Computed values

GeSiO4 [Cmmm] | DFT (LDA) (remark: doubtful: it includes the strain energy of another functional's geometry) | relative energy vs. P-421m ordering: 4.806 meV atom⁻¹